First-principles data

r2SCAN+rVV10 gives orthorhombic LuSeBr (Pmmn, no. 59) a heat of formation of -2.08 eV atom⁻¹.

As measured, Mn0.5NbS2 (alloy, hexagonal) has a density of 4.71 g/cm³. r2SCAN+rVV10 predicts that monoclinic MnNb2S4 (C2, no. 5) has a D_calc of 4.61 g/cm^3, an energy relative to the most stable decomposition products of 191 meV/atom, a cohesive energy Ec of 5.32 eV atom⁻¹ and a total density of states (TDOS) at EF of 0.22 per eV per atom.

r²SCAN gives triclinic lutetium hafnate (P-1, no. 2) (non-spin-polarized) a heat of formation of -3.79 eV atom⁻¹.

GGA-PBE predicts that orthorhombic Nb2MoB2 (Cmmm, no. 65) has a heat of formation of -0.62 eV atom⁻¹.

r²SCAN gives Eu(OH)Br2 (Pmmn) a D_calc of 5.02 g/cm^3, an energy relative to the most stable decomposition products of 31 meV/atom, a cohesive energy Ec of 3.85 eV atom⁻¹ and a total density of states (TDOS) at EF of 0.12 per eV per atom.

r2SCAN+rVV10 gives orthorhombic barium thiosilicate (Pnma, no. 62) a heat of formation of -1.90 eV atom⁻¹.

Measurements on FeSi (P213) find a formation enthalpy of -80.3 kJ/mol (298 K). r²SCAN predicts that monoclinic iron monosilicide (P2_1/c, no. 14) has a heat of formation of -0.23 eV atom⁻¹.

GGA-PBE predicts that trigonal Cs2PbF6 (P-3m1, no. 164) has a volume of 21.6 Å^3/atom.

r2SCAN+rVV10 predicts that orthorhombic BaVN2I (C222_1, no. 20) has a modulus of rigidity of 25 GPa and a modulus of elasticity of 62 GPa.

r2SCAN+D4 predicts that monoclinic (H3O)Cl5 (Cm, no. 8) has a heat of formation of -0.56 eV atom⁻¹.

r2SCAN+U predicts that monoclinic Co2(PO4)Cl (C2/c, no. 15) (remark: the magnetic order is undecided) has a net magnetic moment μ of 0.00 μ_B/atom.

GGA-PBE gives LaRh2Sn (Cmcm) a D_calc of 9.17 g/cm^3, an energy relative to the most stable decomposition products of 104 meV/atom, a cohesive energy Ec of 5.32 eV atom⁻¹ and a total density of states (TDOS) at EF of 0.61 per eV per atom.

r²SCAN predicts that tetragonal CsRbMgFeF6 (I-4m2, no. 119) has a D_calc of 4.70 g/cm^3, an energy relative to the most stable decomposition products of 43 meV/atom and a cohesive energy Ec of 4.38 eV atom⁻¹.

r2SCAN+rVV10 gives monoclinic SbTe2 (C2/m, no. 12) a volume of 35.5 Å^3/atom.

r²SCAN gives monoclinic La2Mn2Ti2O11 (Cm, no. 8) a volume of 11.5 Å^3/atom.

r²SCAN predicts that rhombohedral Li4CaO3 (R-3m, no. 166) has a modulus of rigidity of 75 GPa and a modulus of elasticity of 179 GPa.

r2SCAN+rVV10 predicts that monoclinic Na(HF)2F·H2O (C2/m, no. 12) has a volume of 11.0 Å^3/atom.

r²SCAN gives Ca2Ir2Ge (Immm) a net magnetic moment μ of 0.00 μ_B/atom.

GGA-PBE gives hexagonal KSnAs (P6_3mc, no. 186) a D_calc of 3.90 g/cm^3, an energy relative to the most stable decomposition products of 19 meV/atom and a cohesive energy Ec of 2.72 eV atom⁻¹.

GGA-PBEsol gives trigonal NaY2CuSn2 (P3m1, no. 156) a net magnetic moment μ of 0.00 μ_B/atom.

r²SCAN gives tetragonal zinc thioaluminate (P-42c, no. 112) a net magnetic moment μ of 0.00 μ_B/atom.

r2SCANh predicts that orthorhombic tantalum(V) nitride has a calculated electronic band gap of 2.23 eV.

r2SCAN+rVV10 predicts that NaAuCl2 (C2/m) has a heat of formation of -1.17 eV atom⁻¹.

r²SCAN predicts that tetragonal LaRhGe3 (I4mm, no. 107) has a volume of 19.9 Å^3/atom.